fluorine-passivated Si(100)-2×1 surface with one fluorine atom on each dimer atom, etch step F2(g) → F (on a further Si) + F (on the site's neighbour Si), with the surface's P-Si and Si-Si parted (the first reaction of F2 near the Si-Si back bond of (*Si)2(*SiF)SiF; doped with P; P in place of a subsurface Si, two bonds from the site), 1.18 nm² cell
functional: HSE06-D3(BJ)//r²SCAN+rVV10
remark: for very heavy doping, and the dopant's effect is uncertain by about 0.1 eV; its k-points omit Γ, so the gap may be too wide
calculated band gap of the thin slab with adsorbed products, including surface states: 1.47 eV

initially bare TiN(100), then modified (added F: 1.4 per nm²), recoil ejection of TiF from the surface, kick along the outward normal to the group TiF as a whole, which has 5 Ti-N bonds to the surface and whose Ti lies 1.83 Å below the highest atom, 0.71 nm² cell at 0 K, one trajectory after a recoil of 8.762 eV
functional: r²SCAN molecular dynamics
sphere-integrated magnetic moment on the TiF fragment after 149.82 fs: 1.97 μ_B

β-gallium(III) oxide (C2/m, No. 12), Mn on the Ga site (MnGa), octahedral Ga site, neutral, 4 unpaired electrons, 1e20 defects/cm³
functional: PBEsol (partly with r²SCAN force constants) + T-matrix and Boltzmann transport
remark: the same calculation in r2SCAN missed its lab check; leaves out scattering by the defect's spin or reorientation; the longest shear waves are probably too slow
average inverse relaxation time for phonon-defect scattering at 1 THz (force-constant change ΔK only): 0.29 ns⁻¹

otherwise H-covered Ge(110), band of the Ge-H stretch of GeH bonded to three Ge (2 modes per cell) at the reacting site after the step B2H6(g) → BH3* + BH3(g) (at two bonded surface atoms (bare Ge and bare Ge)), 1.4 nm² cell
functional: rev-vdW-DF2
remark: the product may have lower forms
d_avg of the bonds involved in the stretching mode: 1.560 Å